Relaxed structures from a DFT study of Be on Al's site next to Ti on Al's site in AlN (P63mc)

They can include metastable forms and reference structures, such as a clean host or a free molecule. Learned potentials proposed many of the starting structures, and made any amorphous part.

A periodic cell (Al148BeN150Ti, charge +1, net moment 1 μB), relaxed in r2SCAN:
300
Lattice="15.5355 0 0 -7.7677 13.4541 0 0 0 14.9367" pbc="T T T"
Al 0.007 1.799 0.002
Al 3.107 1.795 0.002
Al 6.207 1.796 0.005
Al 9.291 1.824 0.01
Al 12.454 1.821 0.011
Al -1.55 4.492 0.003
Al 1.554 4.485 0.002
Al 4.658 4.484 0.002
Al 7.762 4.491 0.003
Al 10.873 4.492 0.003
Al -3.109 7.177 0.002
Al -0.003 7.172 0.006
Al 3.104 7.17 0.005
Al 6.216 7.169 0.003
Al 9.321 7.176 0.001
Al 1.542 9.833 0.017
Al 4.67 9.826 0.01
Al -4.661 9.865 0.002
Al -1.561 9.863 0.005
Al 7.773 9.863 0.003
Al -6.207 12.558 0.003
Al -3.112 12.558 0.006
Al -0.036 12.565 0.017
Al 6.25 12.567 0.011
N -0.005 1.792 1.901
N 3.109 1.792 1.902
N 6.227 1.78 1.904
N 9.319 1.796 1.899
N 12.416 1.782 1.902
N -1.555 4.486 1.902
N 1.552 4.488 1.902
N 4.66 4.485 1.901
N 7.766 4.484 1.901
N 10.873 4.484 1.901
N -3.108 7.176 1.901
N 0.004 7.193 1.904
N 3.1 7.195 1.904
N 6.212 7.176 1.901
N 9.319 7.175 1.901
N -4.661 9.866 1.901
N -1.556 9.866 1.901
N 1.551 9.944 1.914
N 4.661 9.865 1.899
N 7.765 9.866 1.901
N 0.065 12.517 1.914
N 3.04 12.519 1.887
N -6.215 12.557 1.902
N -3.091 12.553 1.904
N 6.197 12.554 1.902
Be 1.51 11.636 2.107
Al 1.554 0.897 2.492
Al 4.664 0.894 2.492
Al 7.784 0.867 2.492
Al 10.852 0.896 2.496
Al 13.98 0.897 2.497
Al 0 3.59 2.492
Al 3.106 3.588 2.491
Al 6.215 3.582 2.49
Al 9.318 3.593 2.495
Al 12.425 3.59 2.493
Al -1.552 6.286 2.49
Al 1.552 6.285 2.492
Al 4.656 6.283 2.49
Al 7.766 6.279 2.492
Al 10.874 6.28 2.491
Al -3.108 8.97 2.492
Al 0.008 9.001 2.491
Al 3.088 9 2.492
Al 6.216 8.965 2.495
Al 9.322 8.969 2.491
Al 4.648 11.642 2.496
Al -4.654 11.659 2.49
Al -1.523 11.653 2.491
Al 7.768 11.658 2.493
N 1.551 0.897 4.39
N 4.659 0.897 4.391
N 7.765 0.9 4.391
N 10.875 0.896 4.386
N 13.979 0.896 4.393
N -0.002 3.587 4.39
N 3.106 3.588 4.39
N 6.213 3.589 4.389
N 9.32 3.585 4.393
N 12.426 3.587 4.39
N -1.557 6.277 4.389
N 1.552 6.279 4.391
N 4.66 6.278 4.389
N 7.766 6.279 4.391
N 10.873 6.278 4.39
N -3.108 8.97 4.391
N -0.004 8.966 4.391
N 3.107 8.967 4.391
N 6.211 8.971 4.393
N 9.319 8.969 4.39
N -4.664 11.659 4.389
N -1.559 11.66 4.391
N 4.659 11.662 4.386
N 7.765 11.66 4.39
N 1.551 11.66 4.623
Al 0.001 1.795 4.981
Al 3.105 1.795 4.98
Al 6.208 1.8 4.978
Al 9.317 1.795 4.985
Al 12.431 1.8 4.982
Al -1.554 4.485 4.98
Al 1.553 4.484 4.98
Al 4.659 4.485 4.978
Al 7.765 4.486 4.981
Al 10.873 4.487 4.982
Al -3.11 7.175 4.98
Al -0.005 7.169 4.978
Al 3.109 7.168 4.978
Al 6.213 7.174 4.981
Al 9.32 7.176 4.98
Al 1.55 9.813 4.991
Al -4.663 9.866 4.98
Al -1.558 9.865 4.982
Al 4.659 9.863 4.985
Al 7.768 9.865 4.982
Al -6.215 12.558 4.98
Al -3.116 12.557 4.978
Al -0.049 12.582 4.991
Al 3.149 12.582 4.998
Al 6.221 12.558 4.982
N -0.002 1.794 6.88
N 3.105 1.794 6.88
N 6.213 1.795 6.879
N 9.321 1.793 6.884
N 12.425 1.794 6.882
N -1.555 4.484 6.879
N 1.552 4.485 6.88
N 4.659 4.485 6.879
N 7.766 4.484 6.88
N 10.874 4.485 6.881
N -3.109 7.175 6.88
N -0.002 7.175 6.879
N 3.106 7.175 6.879
N 6.212 7.175 6.88
N 9.32 7.176 6.88
N -4.663 9.867 6.88
N -1.556 9.866 6.881
N 1.552 9.862 6.893
N 4.66 9.868 6.884
N 7.766 9.867 6.881
N -6.216 12.558 6.879
N -3.11 12.557 6.879
N -0.006 12.559 6.893
N 3.111 12.56 6.897
N 6.211 12.556 6.882
Al 1.553 0.897 7.469
Al 4.658 0.897 7.468
Al 7.764 0.906 7.474
Al 10.874 0.907 7.48
Al 13.983 0.898 7.469
Al -0.001 3.588 7.469
Al 3.106 3.588 7.469
Al 6.211 3.59 7.469
Al 9.319 3.593 7.469
Al 12.428 3.591 7.47
Al -1.556 6.278 7.469
Al 1.552 6.277 7.468
Al 4.66 6.277 7.469
Al 7.767 6.279 7.469
Al 10.873 6.28 7.469
Al -3.112 8.968 7.469
Al -0.011 8.963 7.473
Al 3.112 8.963 7.474
Al 6.217 8.967 7.469
Al 9.321 8.969 7.469
Al -4.664 11.66 7.469
Al -1.565 11.655 7.473
Al 1.551 11.659 7.473
Al 4.668 11.656 7.48
Al 7.77 11.659 7.47
N 1.552 0.897 9.37
N 4.659 0.897 9.369
N 7.765 0.899 9.372
N 10.873 0.897 9.383
N 13.981 0.898 9.371
N -0.001 3.588 9.37
N 3.106 3.588 9.369
N 6.212 3.588 9.37
N 9.32 3.589 9.37
N 12.427 3.589 9.37
N -1.555 6.279 9.369
N 1.552 6.279 9.369
N 4.659 6.278 9.37
N 7.767 6.279 9.369
N 10.874 6.279 9.369
N -3.109 8.969 9.37
N -0.003 8.968 9.371
N 3.107 8.968 9.372
N 6.214 8.969 9.37
N 9.32 8.97 9.369
N -4.662 11.66 9.369
N -1.557 11.659 9.371
N 1.553 11.661 9.378
N 4.659 11.66 9.383
N 7.767 11.66 9.37
Al 0.002 1.796 9.958
Al 3.106 1.795 9.958
Al 6.208 1.797 9.959
Al 9.314 1.8 9.956
Al 12.434 1.8 9.956
Al -1.553 4.487 9.958
Al 1.553 4.484 9.958
Al 4.658 4.484 9.959
Al 7.764 4.487 9.957
Al 10.874 4.488 9.958
Al -3.109 7.175 9.958
Al -0.002 7.172 9.959
Al 3.106 7.17 9.959
Al 6.213 7.173 9.957
Al 9.32 7.176 9.958
Al -4.662 9.866 9.958
Al -1.558 9.865 9.959
Al 1.551 9.859 9.953
Al 4.662 9.858 9.956
Al 7.769 9.865 9.958
Al -6.213 12.558 9.958
Al -3.112 12.559 9.959
Al -0.009 12.56 9.953
Al 3.106 12.557 9.959
Al 6.221 12.56 9.956
N 0 1.795 11.86
N 3.106 1.794 11.859
N 6.212 1.794 11.861
N 9.315 1.797 11.86
N 12.431 1.797 11.86
N -1.554 4.486 11.859
N 1.553 4.485 11.859
N 4.659 4.485 11.86
N 7.765 4.485 11.858
N 10.874 4.485 11.859
N -3.108 7.176 11.859
N -0.001 7.175 11.859
N 3.106 7.175 11.861
N 6.212 7.174 11.858
N 9.32 7.176 11.858
N -4.662 9.867 11.859
N -1.554 9.867 11.861
N 1.552 9.861 11.856
N 4.659 9.861 11.86
N 7.767 9.867 11.859
N -6.214 12.558 11.859
N -3.109 12.558 11.859
N -0.006 12.56 11.856
N 3.106 12.558 11.884
N 6.218 12.559 11.86
Al 1.555 0.898 12.447
Al 4.657 0.897 12.449
Al 7.76 0.899 12.445
Al 10.874 0.917 12.41
Al 13.987 0.901 12.445
Al 0.001 3.59 12.447
Al 3.106 3.588 12.448
Al 6.211 3.589 12.449
Al 9.318 3.597 12.445
Al 12.429 3.596 12.446
Al -1.555 6.28 12.448
Al 1.551 6.277 12.449
Al 4.66 6.277 12.449
Al 7.767 6.279 12.446
Al 10.874 6.281 12.447
Al -3.11 8.969 12.448
Al -0.006 8.965 12.446
Al 3.104 8.963 12.445
Al 6.219 8.963 12.445
Al 9.322 8.969 12.447
Al -4.661 11.66 12.448
Al -1.561 11.659 12.446
Al 1.535 11.651 12.404
Al 4.676 11.651 12.41
Al 7.775 11.658 12.446
N 1.553 0.897 14.349
N 4.66 0.896 14.349
N 10.872 0.935 14.339
N 13.98 0.897 14.349
N -0.001 3.589 14.349
N 3.106 3.588 14.349
N 9.318 3.596 14.346
N 12.429 3.595 14.349
N -1.555 6.281 14.349
N 1.551 6.28 14.349
N 7.768 6.279 14.347
N 10.874 6.28 14.348
N -3.109 8.969 14.347
N -0.004 8.967 14.349
N 6.219 8.964 14.346
N 9.321 8.969 14.348
N 1.519 11.641 14.328
N 4.691 11.641 14.339
N -4.66 11.659 14.349
N -1.558 11.659 14.349
N 7.774 11.659 14.349
N 7.768 0.894 14.35
N 6.213 3.587 14.35
N 4.659 6.28 14.35
N 3.103 8.972 14.35
Ti 3.101 12.555 14.906

A periodic cell (Al148BeN150Ti), relaxed in r2SCAN:
300
Lattice="15.5355 0 0 -7.7677 13.4541 0 0 0 14.9367" pbc="T T T"
Al 3.108 1.794 -0.001
Al 6.218 1.791 -0.001
Al 4.661 4.483 -0.001
Al -3.108 7.175 -0.001
N 0.008 1.804 1.899
N 3.107 1.795 1.9
N 6.21 1.796 1.901
N 9.311 1.8 1.9
N 12.429 1.797 1.901
N -1.554 4.486 1.9
N 1.554 4.484 1.899
N 4.659 4.483 1.9
N 7.765 4.484 1.899
N 10.872 4.486 1.9
N -3.11 7.176 1.9
N -0.002 7.175 1.9
N 3.102 7.163 1.899
N 6.214 7.167 1.899
N 9.319 7.176 1.9
N 4.651 9.816 1.885
N -4.663 9.867 1.9
N -1.557 9.867 1.9
N 1.55 9.863 1.901
N 7.764 9.868 1.899
N -6.207 12.56 1.899
N -3.109 12.559 1.899
N -0.011 12.562 1.9
N 3.074 12.576 1.878
N 6.253 12.59 1.885
Ti 4.633 11.675 2.389
Al 1.557 0.901 2.489
Al 4.661 0.898 2.488
Al 7.763 0.899 2.486
Al 10.864 0.916 2.466
Al 13.989 0.938 2.49
Al 0.001 3.596 2.489
Al 3.106 3.587 2.489
Al 6.213 3.586 2.488
Al 9.318 3.589 2.485
Al 12.425 3.593 2.485
Al -1.556 6.28 2.488
Al 1.547 6.273 2.489
Al 4.658 6.272 2.489
Al 7.77 6.272 2.488
Al 10.874 6.278 2.488
Al 3.075 8.942 2.49
Al 6.233 8.946 2.49
Al -3.108 8.97 2.488
Al -0.006 8.969 2.485
Al 9.324 8.967 2.488
Al -4.655 11.661 2.488
Al -1.557 11.662 2.485
Al 1.531 11.66 2.466
Al 7.797 11.655 2.49
N 1.551 0.897 4.39
N 4.658 0.897 4.39
N 7.764 0.898 4.388
N 10.872 0.902 4.376
N 13.982 0.901 4.385
N -0.002 3.589 4.39
N 3.105 3.588 4.39
N 6.212 3.589 4.39
N 9.319 3.591 4.388
N 12.427 3.59 4.387
N -1.556 6.279 4.389
N 1.551 6.278 4.39
N 4.659 6.279 4.39
N 7.766 6.279 4.39
N 10.873 6.28 4.389
N -3.11 8.97 4.389
N -0.003 8.969 4.387
N 3.103 8.966 4.385
N 6.213 8.969 4.385
N 9.318 8.971 4.389
N -4.663 11.66 4.39
N -1.558 11.66 4.388
N 1.548 11.659 4.376
N 4.657 11.662 4.354
N 7.768 11.661 4.385
Al 0.002 1.799 4.982
Al 3.107 1.795 4.98
Al 6.213 1.794 4.979
Al 9.317 1.797 4.973
Al 12.423 1.798 4.975
Al -1.557 4.487 4.979
Al 1.552 4.485 4.981
Al 4.659 4.484 4.98
Al 7.766 4.484 4.98
Al 10.872 4.486 4.978
Al -3.109 7.176 4.979
Al -0.004 7.176 4.979
Al 3.103 7.171 4.982
Al 6.213 7.171 4.982
Al 9.32 7.175 4.98
Al 4.657 9.848 4.975
Al -4.661 9.867 4.98
Al -1.556 9.867 4.978
Al 1.547 9.868 4.975
Al 7.768 9.865 4.982
Al -6.211 12.559 4.982
Al -3.108 12.558 4.98
Al -0.006 12.558 4.973
Al 3.083 12.57 4.966
Al 6.228 12.569 4.975
N -0.003 1.793 6.881
N 3.105 1.794 6.88
N 6.213 1.794 6.879
N 9.32 1.794 6.874
N 12.427 1.793 6.874
N -1.556 4.485 6.879
N 1.552 4.485 6.88
N 4.659 4.486 6.88
N 7.766 4.485 6.88
N 10.873 4.485 6.879
N -3.109 7.176 6.88
N -0.002 7.176 6.879
N 3.106 7.178 6.881
N 6.212 7.178 6.88
N 9.319 7.177 6.88
N -4.663 9.867 6.88
N -1.555 9.867 6.879
N 1.553 9.867 6.874
N 4.658 9.87 6.868
N 7.764 9.868 6.88
N -6.218 12.557 6.88
N -3.109 12.557 6.88
N -0.001 12.557 6.874
N 3.108 12.556 6.862
N 6.209 12.556 6.868
Al 1.552 0.898 7.471
Al 4.66 0.897 7.47
Al 7.768 0.896 7.469
Al 10.873 0.897 7.465
Al 13.977 0.898 7.471
Al -0.003 3.589 7.471
Al 3.106 3.588 7.47
Al 6.213 3.587 7.47
Al 9.32 3.586 7.47
Al 12.426 3.587 7.47
Al -1.556 6.279 7.47
Al 1.551 6.28 7.471
Al 4.659 6.279 7.471
Al 7.766 6.278 7.471
Al 10.873 6.278 7.47
Al -3.108 8.97 7.47
Al -0.001 8.971 7.47
Al 3.104 8.972 7.471
Al 6.211 8.971 7.473
Al 9.32 8.97 7.471
Al -4.662 11.66 7.471
Al -1.553 11.661 7.47
Al 1.551 11.661 7.465
Al 4.657 11.662 7.468
Al 7.764 11.661 7.473
N 1.552 0.897 9.37
N 4.66 0.897 9.369
N 7.769 0.896 9.368
N 10.874 0.895 9.36
N 13.978 0.894 9.371
N -0.002 3.588 9.369
N 3.106 3.588 9.369
N 6.213 3.588 9.369
N 9.32 3.585 9.369
N 12.426 3.585 9.369
N -1.555 6.279 9.37
N 1.552 6.28 9.369
N 4.659 6.279 9.37
N 7.766 6.279 9.37
N 10.873 6.278 9.37
N -3.108 8.97 9.37
N 0.001 8.972 9.369
N 3.107 8.974 9.371
N 6.209 8.973 9.372
N 9.318 8.97 9.37
N -4.662 11.661 9.37
N -1.552 11.661 9.369
N 1.554 11.662 9.36
N 4.659 11.66 9.362
N 7.762 11.663 9.372
Al -0.003 1.793 9.959
Al 3.107 1.794 9.959
Al 6.216 1.792 9.959
Al 9.324 1.789 9.965
Al 12.42 1.79 9.966
Al -1.557 4.484 9.961
Al 1.552 4.485 9.959
Al 4.66 4.484 9.959
Al 7.768 4.482 9.96
Al 10.873 4.483 9.961
Al -3.109 7.176 9.96
Al -0.002 7.178 9.961
Al 3.105 7.178 9.959
Al 6.212 7.176 9.96
Al 9.32 7.175 9.96
Al -4.661 9.867 9.96
Al -1.553 9.868 9.961
Al 1.552 9.874 9.966
Al 4.657 9.874 9.972
Al 7.765 9.867 9.961
Al -6.216 12.558 9.96
Al -3.105 12.557 9.96
Al 0.005 12.556 9.965
Al 3.106 12.557 9.963
Al 6.205 12.555 9.972
N 3.109 12.556 11.847
N -0.001 1.794 11.857
N 3.106 1.793 11.859
N 6.215 1.793 11.858
N 9.326 1.787 11.863
N 12.42 1.789 11.864
N -1.557 4.484 11.86
N 1.552 4.485 11.858
N 4.66 4.485 11.859
N 7.769 4.482 11.86
N 10.873 4.483 11.86
N -3.109 7.176 11.859
N -0.002 7.178 11.86
N 3.106 7.176 11.857
N 6.213 7.177 11.86
N 9.32 7.175 11.86
N -4.662 9.866 11.86
N -1.554 9.867 11.86
N 1.553 9.875 11.864
N 4.657 9.876 11.875
N 7.766 9.867 11.861
N -6.216 12.557 11.86
N -3.105 12.556 11.86
N 0.008 12.555 11.863
N 6.203 12.555 11.875
Al 1.552 0.898 12.447
Al 4.662 0.897 12.448
Al 13.977 0.902 12.447
Al -0.002 3.589 12.447
Al 3.106 3.588 12.447
Al 6.215 3.586 12.448
Al -1.555 6.279 12.449
Al 1.551 6.279 12.447
Al 4.659 6.278 12.447
Al 7.767 6.276 12.448
Al 10.874 6.276 12.449
Al -3.106 8.97 12.449
Al 3.1 8.971 12.447
Al 6.211 8.972 12.448
Al 9.321 8.969 12.448
Al -4.659 11.661 12.448
Al 7.764 11.661 12.448
Al 7.771 0.895 12.452
Al 10.872 0.873 12.49
Al 9.323 3.579 12.452
Al 12.424 3.581 12.452
Al 0.003 8.976 12.452
Al -1.545 11.662 12.452
Al 1.572 11.673 12.49
Al 4.635 11.675 12.499
N 1.553 0.899 14.348
N 4.66 0.898 14.348
N 7.764 0.899 14.348
N 13.986 0.906 14.346
N -0.001 3.59 14.346
N 3.106 3.588 14.348
N 6.212 3.587 14.348
N -1.554 6.278 14.349
N 1.551 6.277 14.346
N 4.658 6.277 14.348
N 7.767 6.276 14.348
N 10.874 6.276 14.349
N -3.106 8.971 14.349
N 3.1 8.961 14.346
N 9.319 8.97 14.349
N -4.659 11.662 14.348
N 10.874 0.835 14.375
N 9.323 3.575 14.351
N 12.425 3.576 14.352
N 0.008 8.978 14.352
N 6.209 8.971 14.35
N -1.542 11.664 14.351
N 1.606 11.691 14.375
N 4.615 11.686 14.407
N 7.763 11.663 14.35
Al 0 1.798 14.933
Al 9.341 1.758 14.93
Al 12.402 1.761 14.929
Al -1.559 4.48 14.934
Al 1.552 4.485 14.934
Al 7.771 4.475 14.934
Al 10.873 4.476 14.934
Al 0.001 7.182 14.934
Al 3.103 7.173 14.933
Al 6.212 7.173 14.932
Al 9.32 7.173 14.935
Al -4.659 9.867 14.935
Al -1.548 9.872 14.934
Al 1.568 9.905 14.929
Al 4.64 9.879 14.892
Al 7.764 9.868 14.931
Al -6.214 12.56 14.932
Al -3.098 12.558 14.934
Al 0.04 12.557 14.93
Be 3.085 12.569 14.89
Al 6.192 12.568 14.892

A periodic cell (Al148BeN150Ti, charge -1, net moment 1 μB), relaxed in r2SCAN:
300
Lattice="15.5355 0 0 -7.7677 13.4541 0 0 0 14.9367" pbc="T T T"
Al -0.003 1.797 0
Al 3.107 1.793 0.001
Al 6.217 1.792 0.002
Al -1.558 4.478 -0.001
Al 1.551 4.486 0
Al 4.661 4.485 0.001
Al 7.772 4.477 0
Al 10.874 4.474 0
Al -3.106 7.174 0
Al 0.004 7.183 -0.001
Al 3.103 7.176 0
Al 6.217 7.174 0
Al 9.322 7.173 0
Al -4.658 9.867 0
Al -1.545 9.872 0
Al -6.212 12.555 0
Al -3.098 12.557 0
Be 3.05 12.59 0.003
N 2.973 12.634 1.83
N 0.014 1.815 1.899
N 3.108 1.796 1.902
N 6.207 1.798 1.902
N 9.299 1.819 1.902
N 12.431 1.793 1.902
N -1.554 4.487 1.901
N 1.553 4.485 1.901
N 4.659 4.483 1.902
N 7.765 4.485 1.901
N 10.875 4.486 1.902
N -3.107 7.175 1.901
N -0.002 7.174 1.901
N 3.095 7.152 1.899
N 6.227 7.152 1.899
N 9.324 7.174 1.902
N 4.668 9.728 1.859
N -4.658 9.864 1.902
N -1.555 9.865 1.902
N 1.555 9.864 1.902
N 7.771 9.864 1.9
N -6.188 12.558 1.899
N -3.109 12.559 1.901
N -0.033 12.563 1.902
N 6.337 12.619 1.859
Ti 4.582 11.705 2.248
Al 1.554 0.897 2.487
Al 4.659 0.897 2.489
Al 7.762 0.9 2.485
Al 10.85 0.919 2.468
Al 13.999 0.913 2.489
Al 0.002 3.595 2.491
Al 3.106 3.588 2.489
Al 6.213 3.589 2.489
Al 9.316 3.594 2.489
Al 12.428 3.584 2.485
Al -1.554 6.279 2.489
Al 1.548 6.273 2.491
Al 4.66 6.278 2.487
Al 7.772 6.271 2.491
Al 10.877 6.277 2.49
Al 3.102 8.946 2.489
Al 6.224 8.943 2.491
Al -3.105 8.968 2.49
Al 0.003 8.971 2.485
Al 9.322 8.968 2.489
Al -4.652 11.659 2.491
Al -1.562 11.661 2.489
Al 1.522 11.67 2.468
Al 7.795 11.665 2.491
N 1.553 0.897 4.391
N 4.658 0.897 4.391
N 7.762 0.9 4.389
N 10.866 0.907 4.381
N 13.984 0.905 4.387
N -0.001 3.591 4.393
N 3.105 3.589 4.391
N 6.212 3.59 4.391
N 9.318 3.594 4.392
N 12.427 3.59 4.389
N -1.555 6.279 4.391
N 1.551 6.277 4.393
N 4.66 6.279 4.391
N 7.768 6.279 4.393
N 10.875 6.28 4.391
N -3.108 8.969 4.391
N -0.003 8.969 4.389
N 3.101 8.963 4.387
N 6.216 8.966 4.391
N 9.321 8.969 4.391
N -4.661 11.66 4.393
N -1.561 11.66 4.392
N 1.54 11.662 4.381
N 4.648 11.667 4.394
N 7.771 11.659 4.391
Al -0.002 1.794 4.98
Al 3.105 1.794 4.979
Al 6.212 1.795 4.978
Al 9.318 1.796 4.974
Al 12.423 1.79 4.97
Al -1.556 4.484 4.979
Al 1.552 4.485 4.981
Al 4.659 4.486 4.979
Al 7.766 4.486 4.981
Al 10.874 4.484 4.978
Al -3.108 7.176 4.98
Al -0.001 7.177 4.979
Al 3.106 7.177 4.98
Al 6.212 7.178 4.981
Al 9.321 7.176 4.98
Al -4.662 9.866 4.98
Al -1.554 9.867 4.978
Al 1.554 9.872 4.97
Al 4.653 9.883 4.952
Al 7.764 9.868 4.978
Al -6.218 12.557 4.981
Al -3.109 12.558 4.981
Al -0.003 12.559 4.974
Al 3.106 12.557 4.957
Al 6.196 12.555 4.952
N -0.001 1.795 6.881
N 3.106 1.795 6.88
N 6.212 1.795 6.88
N 9.317 1.796 6.876
N 12.426 1.794 6.874
N -1.556 4.486 6.88
N 1.552 4.485 6.882
N 4.659 4.485 6.88
N 7.766 4.485 6.882
N 10.874 4.485 6.88
N -3.108 7.176 6.881
N -0.002 7.176 6.88
N 3.105 7.176 6.881
N 6.213 7.175 6.882
N 9.321 7.176 6.881
N -4.661 9.866 6.881
N -1.555 9.867 6.88
N 1.552 9.867 6.874
N 4.659 9.864 6.869
N 7.766 9.867 6.881
N -6.215 12.558 6.882
N -3.109 12.558 6.882
N -0.004 12.559 6.876
N 3.1 12.561 6.869
N 6.215 12.56 6.869
Al 4.657 11.662 7.448
Al 1.551 0.897 7.469
Al 4.659 0.898 7.47
Al 7.767 0.897 7.468
Al 10.872 0.895 7.463
Al 13.978 0.892 7.466
Al -0.003 3.588 7.469
Al 3.106 3.588 7.469
Al 6.213 3.588 7.47
Al 9.32 3.586 7.469
Al 12.427 3.584 7.468
Al -1.554 6.279 7.47
Al 1.552 6.28 7.469
Al 4.659 6.28 7.469
Al 7.766 6.279 7.47
Al 10.874 6.278 7.47
Al -3.107 8.97 7.47
Al 0.002 8.972 7.468
Al 3.109 8.975 7.466
Al 6.207 8.974 7.466
Al 9.319 8.97 7.468
Al -4.662 11.661 7.47
Al -1.553 11.662 7.469
Al 1.554 11.664 7.463
Al 7.76 11.664 7.466
N 1.553 0.898 9.368
N 4.66 0.897 9.369
N 7.767 0.897 9.368
N 10.873 0.895 9.361
N 13.978 0.894 9.37
N -0.002 3.588 9.369
N 3.106 3.588 9.369
N 6.213 3.588 9.369
N 9.321 3.586 9.369
N 12.427 3.586 9.368
N -1.554 6.279 9.37
N 1.552 6.279 9.369
N 4.659 6.278 9.368
N 7.767 6.278 9.369
N 10.875 6.278 9.37
N -3.107 8.969 9.37
N 0.001 8.971 9.368
N 3.108 8.973 9.37
N 6.209 8.972 9.371
N 9.321 8.969 9.368
N -4.661 11.66 9.369
N -1.552 11.661 9.369
N 1.554 11.662 9.361
N 4.659 11.661 9.354
N 7.763 11.663 9.371
Al -0.004 1.792 9.956
Al 3.106 1.794 9.96
Al 6.216 1.792 9.96
Al 9.325 1.789 9.964
Al 12.421 1.789 9.963
Al -1.557 4.483 9.96
Al 1.552 4.485 9.958
Al 4.66 4.485 9.96
Al 7.769 4.483 9.96
Al 10.874 4.482 9.961
Al -3.108 7.175 9.96
Al 0 7.179 9.96
Al 3.107 7.179 9.956
Al 6.212 7.178 9.957
Al 9.321 7.175 9.959
Al -4.661 9.866 9.959
Al -1.552 9.868 9.961
Al 1.554 9.875 9.963
Al 4.658 9.879 9.969
Al 7.765 9.867 9.955
Al -6.217 12.557 9.957
Al -3.105 12.557 9.96
Al 0.006 12.556 9.964
Al 3.11 12.555 9.963
Al 6.201 12.553 9.969
N 0 1.794 11.853
N 3.107 1.794 11.859
N 6.214 1.794 11.858
N 9.324 1.788 11.86
N 12.421 1.79 11.858
N -1.557 4.483 11.859
N 1.553 4.485 11.857
N 4.66 4.485 11.859
N 7.769 4.482 11.859
N 10.874 4.483 11.859
N -3.107 7.175 11.86
N -0.001 7.178 11.859
N 3.107 7.175 11.853
N 6.214 7.174 11.855
N 9.322 7.175 11.858
N -4.66 9.866 11.858
N -1.553 9.867 11.859
N 1.553 9.874 11.858
N 4.658 9.88 11.876
N 7.77 9.864 11.851
N -6.214 12.558 11.855
N -3.105 12.557 11.859
N 0.006 12.557 11.86
N 3.113 12.553 11.851
N 6.201 12.552 11.876
Al 1.551 0.896 12.448
Al 4.662 0.897 12.449
Al 13.976 0.9 12.446
Al -0.002 3.587 12.447
Al 3.106 3.588 12.449
Al 6.215 3.586 12.449
Al 1.553 6.28 12.447
Al 4.66 6.281 12.448
Al 7.768 6.277 12.448
Al 10.875 6.275 12.45
Al -3.104 8.971 12.45
Al 3.102 8.972 12.446
Al 6.214 8.972 12.444
Al 9.321 8.969 12.448
Al -4.659 11.661 12.448
Al 7.765 11.659 12.444
Al 7.772 0.894 12.454
Al 10.873 0.874 12.489
Al 9.323 3.578 12.452
Al 12.425 3.578 12.454
Al -1.553 6.278 12.45
Al 0.006 8.977 12.454
Al -1.544 11.663 12.452
Al 1.572 11.673 12.489
Al 4.636 11.674 12.531
N 1.554 0.897 14.348
N 4.659 0.898 14.348
N 7.762 0.9 14.349
N 13.987 0.912 14.334
N 0.001 3.591 14.345
N 3.106 3.588 14.348
N 6.213 3.588 14.348
N 9.322 3.578 14.349
N -1.552 6.278 14.349
N 1.551 6.276 14.345
N 4.66 6.278 14.348
N 7.771 6.273 14.346
N 10.876 6.275 14.349
N -3.103 8.969 14.349
N 3.096 8.957 14.334
N 6.222 8.962 14.335
N 9.324 8.967 14.348
N -4.655 11.66 14.346
N -1.545 11.663 14.349
N 7.778 11.656 14.335
N 10.869 0.849 14.365
N 12.426 3.576 14.352
N 0.009 8.977 14.352
N 1.592 11.689 14.365
N 4.626 11.68 14.449
Al 9.34 1.762 14.935
Al 12.403 1.755 14.932
Al 1.575 9.907 14.932
Al 4.648 9.853 14.916
Al 7.764 9.868 14.934
Al 0.037 12.556 14.935
Al 6.219 12.574 14.916
